Computed values

monoclinic AlCuSeS (#6) | r²SCAN | mean electron effective mass 0.59 m_e